## the reaction Mo(CO)2* → Mo(CO)* + CO* on Mo(321)
rev-vdW-DF2 results
remark: the saddle has no imaginary mode on a rigid slab
r(Mo···C) of the scissile bond in the transition structure: 2.92 Å
Q_ads^TS (Bader, net): -2.00 e
ΔE_ZPE‡ for the forward reaction: 0.00 eV